Computed values

MgO in Fm-3m, Al on Mg's site
functional: DD-RSH-CAM
remark: this method missed its lab check
upper limit of the stable charge-state range: 1 e
minimum stable charge state: 0.00 e

C in Fd-3m, interstitial Ti
functional: DD-RSH-CAM
remark: a lower state may be missing; this method missed its lab check
upper limit of the stable charge-state range: 2 e
minimum stable charge state: -2 e

BN in F-43m, Mg_B
functional: r2SCAN with HSE06 band edges
remark: this method missed its lab check
upper limit of the stable charge-state range: 1 e
minimum stable charge state: -1 e

N on S's site in free-standing monolayer 2H-MoS2
functional: HSE
largest stable q (signed): 0.00 e
lowest stable charge state: -1 e

ZB InAs, Ta_i
functional: r2SCAN+rVV10 with HSE06 band edges
remark: a lower state may be missing; this method missed its lab check
upper limit of the stable charge-state range: 4 e
minimum stable charge state: 0.00 e

2H-MoSe2 in P63/mmc, Hf on Mo's site
functional: DD-RSH-CAM
remark: a lower state may be missing
upper limit of the stable charge-state range: 0.00 e

zinc-blende AlSb, Hf_Al
functional: r2SCAN+rVV10 with HSE06 band edges
remark: this method missed its lab check
upper limit of the stable charge-state range: 1 e
minimum stable charge state: -1 e

zinc-blende ZnSe in F-43m, interstitial Li
functional: HSE
remark: a lower state may be missing; this method missed its lab check
upper limit of the stable charge-state range: 1 e
minimum stable charge state: 0.00 e

Al7BN8 in Cm, C_B, an ordered alloy
functional: r2SCAN with HSE06 band edges
remark: this method missed its lab check
upper limit of the stable charge-state range: 1 e
minimum stable charge state: -1 e

zinc-blende GeSi in F-43m, interstitial Cu
functional: HSE
remark: a lower state may be missing; this method missed its lab check
upper limit of the stable charge-state range: 1 e
minimum stable charge state: 0.00 e

orthorhombic Ta3N5, Zn_i
functional: HSE
remark: a further charge may be stable; a lower state may be missing; this method missed its lab check
upper limit of the stable charge-state range: 2 e
minimum stable charge state: 0.00 e

beta-MoSi2 in P6222, Ti_i
functional: DD-RSH-CAM
remark: a lower state may be missing; a further charge may be stable; a charge may not be stable; this method missed its lab check
upper limit of the stable charge-state range: 2 e
minimum stable charge state: 0.00 e

GeSi3 in P-4m2, Cr on Ge's site, an ordered alloy
functional: HSE
remark: this method missed its lab check
upper limit of the stable charge-state range: 0.00 e
minimum stable charge state: -1 e

Ge4Se3S in P-1, F_i, an ordered alloy
functional: DD-RSH-CAM
remark: a lower state may be missing; this method missed its lab check
upper limit of the stable charge-state range: 1 e
minimum stable charge state: -1 e

HfZrO4 in P21, Cu_i, an ordered alloy
functional: DD-RSH-CAM
remark: a lower state may be missing; the carriers may be the host's own; a further charge may be stable; this method missed its lab check
upper limit of the stable charge-state range: 3 e
minimum stable charge state: -1 e

ZrO2 in Pca21, B on O's site, on the 4a site with 4 Zr + 3 O neighbours at a mean 2.35 Å
functional: r2SCAN with HSE06 band edges
remark: a further charge may be stable
upper limit of the stable charge-state range: 3 e